Task: estimate the r²SCAN result for hR6-CaSi2.
Answer: elastic stiffness constant C11 142 GPa, elastic stiffness constant C12 51.2 GPa, elastic stiffness constant C13 32.7 GPa, elastic stiffness constant C33 98.0 GPa, elastic stiffness constant C44 47.3 GPa and elastic stiffness constant C14 13.4 GPa

Task: estimate the r²SCAN result for Sr2Au3Al5 (space group Ibam).
Answer: elastic stiffness constant C44 49.6 GPa, elastic stiffness constant C55 33.7 GPa and elastic stiffness constant C66 44.6 GPa

Q: What does r²SCAN give for Ba2SrSeO6 (space group Fm-3m)?
A: The elastic stiffness constant C11 is 231 GPa, the elastic stiffness constant C12 is 59.1 GPa and the elastic stiffness constant C44 is 47.0 GPa.

Task: estimate the r2SCAN+rVV10 result for Ag2CdSnSe3S (space group Cm).
Answer: elastic stiffness constant C46 -0.2 GPa

Task: estimate the r²SCAN result for ZrTiO4 (space group C2/m).
Answer: elastic stiffness constant C44 29.8 GPa, elastic stiffness constant C55 39.1 GPa, elastic stiffness constant C66 40.4 GPa, elastic stiffness constant C15 6.3 GPa, elastic stiffness constant C25 0.0 GPa and elastic stiffness constant C35 16.8 GPa

Q: What does r2SCAN+U+rVV10 give for CsTlMn2Cl6 (space group C2/c) (remark: elastically unstable)?
A: The elastic stiffness constant C46 is 0.8 GPa.

Task: estimate the r2SCAN+rVV10 result for C6H16Ag2Br4N2 (space group P2_1/c).
Answer: elastic stiffness constant C44 7.5 GPa, elastic stiffness constant C55 7.9 GPa, elastic stiffness constant C66 6.3 GPa, elastic stiffness constant C15 -2.8 GPa, elastic stiffness constant C25 -3.4 GPa and elastic stiffness constant C35 1.9 GPa

Q: What does r²SCAN give for Y2AuSi3 (space group Fmmm)?
A: The elastic stiffness constant C11 is 237 GPa, the elastic stiffness constant C12 is 52.8 GPa, the elastic stiffness constant C13 is 95.3 GPa, the elastic stiffness constant C22 is 144 GPa, the elastic stiffness constant C23 is 55.2 GPa and the elastic stiffness constant C33 is 238 GPa.

Q: What does r2SCAN+rVV10 give for TaNb2WSe8 (space group Imm2)?
A: The elastic stiffness constant C44 is 11.4 GPa, the elastic stiffness constant C55 is 58.8 GPa and the elastic stiffness constant C66 is 11.0 GPa.

Task: estimate the r2SCAN+rVV10 result for C8H12BrN3O3S (space group P2_1).
Answer: elastic stiffness constant C44 6.3 GPa, elastic stiffness constant C55 9.2 GPa, elastic stiffness constant C66 7.9 GPa, elastic stiffness constant C15 -3.4 GPa, elastic stiffness constant C25 -5.9 GPa and elastic stiffness constant C35 -0.3 GPa

Task: estimate the r²SCAN result for Bi2Ga4O9 (space group Pbam).
Answer: elastic stiffness constant C11 144 GPa, elastic stiffness constant C12 77.4 GPa, elastic stiffness constant C13 60.5 GPa, elastic stiffness constant C22 164 GPa, elastic stiffness constant C23 70.2 GPa and elastic stiffness constant C33 222 GPa

Q: What does r²SCAN give for RuRhGa2 (space group P4/mmm)?
A: The elastic stiffness constant C11 is 359 GPa, the elastic stiffness constant C12 is 151 GPa, the elastic stiffness constant C13 is 154 GPa, the elastic stiffness constant C33 is 352 GPa, the elastic stiffness constant C44 is 108 GPa and the elastic stiffness constant C66 is 107 GPa.

Q: What does r²SCAN give for SrMg2Pd3 (space group P6/mmm)?
A: The elastic stiffness constant C11 is 122 GPa, the elastic stiffness constant C12 is 45.5 GPa, the elastic stiffness constant C13 is 52.7 GPa, the elastic stiffness constant C33 is 145 GPa and the elastic stiffness constant C44 is 32.7 GPa.

Task: estimate the r²SCAN result for Ge2B2O5 (space group P1).
Answer: elastic stiffness constant C11 100 GPa, elastic stiffness constant C12 30.4 GPa, elastic stiffness constant C13 29.0 GPa, elastic stiffness constant C22 75.7 GPa, elastic stiffness constant C23 17.8 GPa and elastic stiffness constant C33 131 GPa

Q: What does r²SCAN give for GdScGe2O7 (space group C2)?
A: The elastic stiffness constant C44 is 39.3 GPa, the elastic stiffness constant C55 is 74.3 GPa, the elastic stiffness constant C66 is 48.6 GPa, the elastic stiffness constant C15 is -4.2 GPa, the elastic stiffness constant C25 is 39.5 GPa and the elastic stiffness constant C35 is 19.9 GPa.

Task: estimate the r²SCAN result for Sr2Pd2Al (space group Fdd2).
Answer: elastic stiffness constant C11 79.3 GPa, elastic stiffness constant C12 45.2 GPa, elastic stiffness constant C13 35.6 GPa, elastic stiffness constant C22 92.0 GPa, elastic stiffness constant C23 38.9 GPa and elastic stiffness constant C33 78.6 GPa